chalcopyrite AgAlS$_{2}$ in I$\bar{4}$2d by Meep, on r²SCAN with the gap of HSE06 -> wire-grid extinction ratio at 193 nm 36.6 dB, wire-grid transmittance at 193 nm 22 %